DFT results

DFT-r2SCAN gives Rb2RuO4 (Pnma) a maximum local magnetic moment of 0.79 Bohr magnetons, a saturation magnetisation μ_0M_s of 0.00 T and an energy of the lowest non-ferromagnetic order relative to the ferromagnetic state of -4 meV per magnetic atom. r2SCAN+U+rVV10 predicts that CrMoCl6 (R-3) has a maximum local magnetic moment of 2.82 Bohr magnetons, a saturation magnetisation μ_0M_s of 0.41 T and an energy of the lowest non-ferromagnetic order relative to the ferromagnetic state of 8.8 meV per magnetic atom.